Calculated properties

r2SCAN+rVV10 gives Sn2PO4 (space group C2) a n(Sn 5s) per atom summed over filled states of 1.6, a DOS-weighted average of E − EF over occupied Sn 5s states of -6.25 eV, a n(Sn 5p) per atom summed over filled states of 1.5, a DOS-weighted average of E − EF over occupied Sn 5p states of -4.38 eV, a n(P 3p) per atom summed over filled states of 1.1 and a DOS-weighted average of E − EF over occupied P 3p states of -7.83 eV.
r²SCAN gives rhombohedral Fe3GaC (space group R-3m) a n(Fe 3d) per atom summed over filled states of 6.6, a DOS-weighted average of E − EF over occupied Fe 3d states of -3.04 eV, a n(Ga 4s) per atom summed over filled states of 1.3, a DOS-weighted average of E − EF over occupied Ga 4s states of -7.65 eV, a n(Ga 4p) per atom summed over filled states of 2.6 and a DOS-weighted average of E − EF over occupied Ga 4p states of -3.82 eV.